Calculated properties

Task: estimate the optB88-vdW//rev-vdW-DF2 result for loss of one Cl atom from adsorbed Al(CH3)2Cl2 to the surface, forming Al(CH3)2Cl* and Cl*, on Al-terminated Ni2Al3(10-11) (remark: the same calculation in rev-vdW-DF2 missed its lab check).
Answer: activation energy from the adsorbed reactant 0.16 eV

Q: What does DFT (PBEsol) give for diffusion of the pair of substitutional S and a vacancy on Ru sites along the coincidence interface of RuAl(110) with Si-terminated 3C-SiC(111) (matched at 13:20 surface cells, rotated by 16.1°, SiC strained by 0.8% and -1.3%) (remark: the same calculation in r2SCAN missed its lab check; an idealized interface; the defect's lowest form includes an antisite, and might come apart; a path might leave an antisite behind)?
A: The migration barrier along the easiest direction, referenced to bulk is 1.74 eV and the migration barrier in the easiest direction minus the bulk's, plus the segregation energy is 0.52 eV.

Task: estimate the optB88-vdW on rev-vdW-DF2 geometries result for an ordered monolayer of the thiol C8H18S (R-SH → RS* + ½ H2, R = octyl) on bare (100) surface of ZrN (remark: not checked against measurements; a small difference, which magnifies errors).
Answer: ΔE_rxn per additional molecule for a coverage change from 3.18 to 3.82 nm⁻² (exothermic if negative) -3.1 eV and ΔE_rxn per additional molecule for a coverage change from 3.82 to 4.77 nm⁻² (exothermic if negative) -2.6 eV

Task: estimate the r²SCAN ΔSCF on r²SCAN+rVV10 geometries result for a surface N atom (bonded to H and Si, and to W of the adsorbate; level with the adsorbate-free surface's top heavy atom) beside intact adsorbed WF6 on β-Si3N4(10-10) with 4.5 NH2 and 4.5 NH per nm² (coverage 0.76 per nm²) (remark: its lab check passed, but had no case like this; a bond of the surface opens).
Answer: N 1s core ionization energy (relative to the vacuum level of the surface with no adsorbate, calibrated using one experimental peak) 402.01 eV, N 1s binding energy shift relative to the substrate peak 0.66 eV, initial-state N 1s chemical shift referenced to the substrate signal 0.59 eV and N 1s XPS shift due to final-state effects, measured from the substrate's own peak 0.07 eV

Task: estimate the rev-vdW-DF2 result for the band of the Si-H stretch of SiH bonded to three Si (one mode per cell) beside the reacting site before the step SiH3CH3(g) → SiH2CH3* + H* (at two bonded surface atoms (bare Si and bare Si)) on H/Si(110) (H-capped everywhere but the reacting site) (in-plane cell area of 1.3 nm²).
Answer: mean bond distance of the stretching bonds 1.506 Å

Task: estimate the transition-state theory on HSE06-D3(BJ)//r²SCAN+rVV10 with a ωB97M-V cluster correction result for the reaction F* + H* → HF(g) (recombinative desorption) at two bonded surface atoms (Ge-F and Ge-H) on hydrogen-passivated germanium (110) surface outside the reaction site (A = 1.36 nm² per surface cell) (remark: r2SCAN+rVV10 missed its lab check on barriers).
Answer: lg(k/s⁻¹) at 300 °C -6.4, lg(k/s⁻¹) at 400 °C -3.5 and lg(k/s⁻¹) at 500 °C -1.3

Q: What does r²SCAN-D4/SMD//B3LYP-D4 give for Si–N bond cleavage by aqueous HF2⁻ in the silicon nitride cluster model SiF3-NHSiF3 (with 3 extra explicit water molecules and 1 M etchant, via an associative route) (remark: this method missed its lab check)?
A: The G_rel of the 4th TS (2 hydrogen transfers, 25 °C, zero at separated reactants) is -27.2 kJ mol⁻¹, the free energy ΔG at 25 °C of transition state 5 (transfer of hydrogen) relative to the free reactants is -52.6 kJ mol⁻¹, the Gibbs free energy at 25 °C of adduct intermediate Int5 referenced to the infinitely separated reactants is -54.8 kJ mol⁻¹, the free energy of the sixth transition state (Si-N bond breaking) relative to the isolated reactants at 25 °C is -49.3 kJ mol⁻¹ and the Gibbs free energy of the product complex relative to the separated reactants at 25 °C is -96.6 kJ mol⁻¹.

Q: What does r2SCAN meta-GGA give for an H atom (neighbours Zn at 1.66 Å (which has 3 O), Zn at 1.69 Å (3 O); nearest O at 2.78 and 2.81 Å) at an O vacancy holding one H (charge 0; as H on metal; the missing O was bonded to 1 In and 3 Zn; nearest metals Zn at 1.9 Å, Zn at 2.1 Å, Zn at 2.3 Å, In at 2.5 Å and Ga at 3.7 Å) in a-InGaZnO4 model prepared by cooling at 270 K/ps (remark: not checked against measurements; a learned potential made the glass; the structure isn't a minimum in HSE06; this form is never the stable one in HSE06)?
A: The ¹H a_iso is 27.8 MHz, the smallest-magnitude principal value of the ¹H hyperfine tensor is 24.7 MHz, the principal ¹H hyperfine coupling constant of intermediate magnitude is 25.1 MHz and the largest-magnitude eigenvalue of the ¹H hyperfine matrix is 33.6 MHz.

Q: What does HSE06 hybrid DFT give for Si_Hf in HZO (Pc) (total magnetic moment 0 μB for q = 0 and 1 μB for q = -1, metastable configuration at q = -1) (remark: it has rearranged away from the named sites; such values missed their lab check)?
A: The reorganisation energy λ for q = 0, starting at the q = -1 equilibrium geometry is 1.08 eV, the dimensionless Huang–Rhys coupling constant S for the defect relaxing in charge state 0 from its charge -1 geometry is 25, the effective vibrational energy ħΩ of the charge 0 state along the 0/-1 configuration coordinate is 38 meV and the effective vibrational energy ħΩ of the charge -1 state along the 0/-1 configuration coordinate is 36 meV.

Q: What does DD-PBE0 on HSE06 geometries give for a nearest-neighbor C_O–Fe_Ga pair in beta-gallium oxide (charge +3, spin 2, on the Ga site with 6 O at a mean 2.00 Å and the O site with 3 Ga at a mean 1.87 Å, about Cs symmetry, nucleus: Ga with 3 O at 1.82 to 1.91 Å, 2.64 Å from the atom with the most spin, mean of 2 alike) (remark: the isotropic part lacks core polarization)?
A: The isotropic hf interaction constant a of ⁶⁹Ga is 2.81 MHz and the ⁶⁹Ga anisotropic hyperfine parameter b (A∥ = a + 2b) is 1.56 MHz.

Task: estimate the LAK on r²SCAN geometries result for an O atom (bonded to 1 In, 1 Ga and 1 Zn; 3.04 Å from the defect) at interstitial H (charge -1; as a hydroxyl; nearest metals Ga at 2.3 Å, Ga at 2.4 Å, In at 2.8 Å, In at 2.8 Å and Zn at 2.9 Å) in amorphous oxide with a metal composition of In:Ga:Zn = 1:1:2 (remark: such values missed their lab check; a learned potential made the glass; it may ionize in a larger cell; metals trap two of the electrons, and in HSE06 such forms are almost never as stable as charge +1; includes a lasting rearrangement of the glass).
Answer: ¹⁷O NMR quadrupolar coupling parameter C_Q 5.29 MHz

Task: estimate the rev-vdW-DF2 result for C on an outer site of N in free-standing monolayer WSi2N4 (remark: depends on the cell's size; not checked against measurements).
Answer: formation energy when neutral (from graphite and N2 gas) 3.13 eV

Q: What does DFT (PBEsol) give for O-deficient, Sc-doped monoclinic ZrO2 (P21/c), 12.5% of cation sites holding Sc and 3.12% of O sites empty for charge neutrality (Zr28Sc4O62 SQS supercell, one configuration, matched to the polar phase's (001) plane at +2% biaxial strain, own lowest-energy orientation) (remark: not checked against measurements; the polar phase is strongly distorted)?
A: The film energy relative to the polar orthorhombic phase (Pca2_1) film is -75.2 meV per formula unit.

Q: What does ωB97M-V/SMD//B3LYP-D4 give for the aqueous-phase hydrolysis of the Si-Ge linkage by water in the SiH2(GeH3)-GeH3 cluster representing SiGe (microsolvated with 1 extra H2O, in neat H2O, adduct-free direct route) (remark: this method missed its lab check; the change with temperature is unreliable; ωB97M-V's barriers for Ge and SiGe are far above those from measured etch rates)?
A: The Gibbs free energy of activation ΔG‡ at 80 °C for the greatest climb from the reactants or any previously reached minimum is 149.8 kJ mol⁻¹, the log10(k_Eyring/s⁻¹) per bond at 80 °C in pure water is -9.3, the Gibbs free energy of activation ΔG‡ at 160 °C for the greatest climb from the reactants or any previously reached minimum is 160.6 kJ mol⁻¹ and the log10(k_Eyring/s⁻¹) per bond at 160 °C in pure water is -6.4.

Task: estimate the rev-vdW-DF2 result for the reaction Ru(dmbd)(CO)3* → Ru(dmbd)(CO)2* + CO* on Ru(10-15) precovered with 5.9 CO per nm² (1.69 nm² cell, dmbd: 2,3-dimethylbutadiene) (remark: this method missed its lab check on clean surfaces' barriers; no saddle, and the path may rise further).
Answer: Ea along the proposed path (from the adsorbed reactant) 0.30 eV

Q: What does transition-state theory with Eckart tunneling on ωB97M-V//ωB97X-D3(BJ) give for the gas-phase oxidative addition WCp2 + CH3OH → WH(CH3O)Cp2 (remark: this method missed its lab check on rates; needs a change of spin, so may be far slower; another path, which needs no crossing of spins, may set the rate; may be far slower at low pressure; strong spin-orbit coupling is left out)?
A: The log10 of the per-collision reaction probability for the singlet pathway at 100 °C in the high-pressure limit is -9.3, the log10 of the per-collision reaction probability for the singlet pathway at 200 °C in the high-pressure limit is -8.6, the log10 of the per-collision reaction probability for the singlet pathway at 300 °C in the high-pressure limit is -8.0 and the log10 of the per-collision reaction probability for the singlet pathway at 400 °C in the high-pressure limit is -7.6.